crystal, space group, functional, net magnetization [μB/atom]
hexagonal YIrP, #194, r²SCAN, 0.00
tetragonal Li₄IrH₄, #87, r2SCAN+rVV10, 0.00
211 MAX phase Lu₂SnC, -, PBEsol, 0.00
rhombohedral SrLaAl₄, #166, PBEsol, 0.00
orthorhombic LiMg₂Pd₃Sb₃, #44, r²SCAN, 0.00
rhombohedral Li₃AuS₂, #167, r2SCAN+rVV10, 0.00
alpha-ZnP₂O₆, #15, r²SCAN, 0.00
SrHgSbH, P4/nmm, r²SCAN, 0.00
hexagonal Li₃BaCd₂P₃, #194, r2SCAN+rVV10, 0.00
SrHg2BeS4, I-42m, r²SCAN, 0.00
rhombohedral Li₂CoRhO₄, #166, r2SCAN+rVV10, 0.00
trigonal Sr₂Th₂Cu₄Si, #164, r²SCAN, 0.00